Computed values

| Formula | Symmetry | System | Method | Remark | Result |
|---|---|---|---|---|---|
| c-boron monophosphide | - | F on the P site, 1×10²⁰ defects per cm³ in the -1 charge state, 1 unpaired spin each, F displaced from the lattice site, without phonon-carrier scattering | HSE06 (partly with r2SCAN force constants) + T-matrix and Boltzmann transport | the same calculation in r2SCAN missed its lab check on dopants that give free carriers; leaves out scattering by the defect's spin or reorientation; from a small supercell, whose images affect the defect strongly | phonon thermal conductivity at 300 K with the defect's mass mismatch but unchanged force constants 454 W/(m K); LTC at 300 K with the defect modelled solely by changes in interatomic force constants 152 W/(m K) |
| ZnInGaO4 | R3m | Ir on In's site, ordered model, neutral, 1e20 defects/cm³, averaged over directions | HSE06 (partly with r2SCAN force constants) + T-matrix and Boltzmann transport | the same calculation in r2SCAN missed its lab check; the real, disordered material conducts heat much less well | lattice thermal conductivity κL at 300 K for a boundary mean free path of 20 nm 5.67 W/(m K); lattice thermal conductivity κL at 300 K for a boundary mean free path of 100 nm 10.1 W/(m K); lattice thermal conductivity κL at 300 K for a boundary mean free path of 1000 nm 16.9 W/(m K) |
| cubic Mo3Si (trimolybdenum silicide) | Pm-3n | Cr3Si prototype, fully relaxed shear in the (011)[100] slip system | r2SCAN | past the first instability in r2SCAN | minimum eigenvalue of the acoustic tensor at 28% shear strain 7.3 GPa |
| amorphous gallium zinc oxide with an atomic Ga:Zn ratio of 1:2 | - | O atom (bonded to 1 Ga and 3 Zn; 3.49 Å from the defect) at an O vacancy (charge +2; the missing O was bonded to 2 Ga and 1 Zn; nearest metals Zn at 2.8 Å, Ga at 2.9 Å, Ga at 3.0 Å, Zn at 3.0 Å and Ga at 3.3 Å) | HSE06 on r2SCAN geometries | such values missed their lab check; a learned potential made the glass; includes a lasting rearrangement of the glass | nuclear quadrupole coupling constant C_Q of ¹⁷O 2.30 MHz |